r2SCAN+rVV10 run on InS (100)/Si3Ge (112) [diamond structure (110)] stack finished: work of separation = 1.13 J/m², shortest distance across = 2.16 Å, interface dipole = 0.52 eV